Calculated properties

Formula & Space group & System & expt. & Theory & Remark & Result \\
\hline
PdHf$_2$ & Fm$\bar{3}$m & in the PdAl$_2$ lattice & - & DFT (PBEsol) & without LO-TO splitting & highest zone-center phonon 231 cm⁻¹ \\
CdHgS$_2$ & R3m & - & - & r2SCAN meta-GGA & - & calculated band gap 0.51 eV \\
CLYC (Cs$_2$LiYCl$_6$) & - & uniaxial strain ε = +1% along [110] & unstrained Cs2LiYCl6 (Fm-3m): density = 3.31 g/cm³ & r2SCAN meta-GGA & - & density 3.286 g/cm³; mean distance to the nearest neighbour 2.835 Å; shortest distance from Y to its first shell of neighbours 2.634 Å; longest distance from Y to its first shell of neighbours 2.637 Å; mean transverse strain -0.260 % \\
Sb$_2$Se$_2$Te & - & nanosheet, +0.75% in-plane uniaxial strain perpendicular to the shortest lattice vector & - & r2SCAN meta-GGA & doubtful & hole mass (harmonic mean over directions) 0.667 m_e \\
MoReSe$_4$ & Cm & - & - & r²SCAN+D3(BJ) & - & mean distance from the Se site to its 3 nearest neighbours 2.528 Å \\
WSe$_3$ & P$\bar{4}$2$_1$m & - & - & r2SCAN meta-GGA & - & electron effective mass 1.82 electron masses \\
SiGe & R-3m & - & - & DFT (PBEsol) & - & lowest optical phonon at the zone centre (negative if imaginary) 75.42 cm⁻¹ \\
PdSb$_2$ & Pa$\bar{3}$ & uniaxial strain ε = -1% along [110] & - & DFT (PBEsol) & - & density of states within about 0.4 eV of the Fermi level 0.335 states/eV per atom; energy relative to the unstrained cell 0.580 meV/atom; uniaxial stress, positive in tension -0.781 GPa \\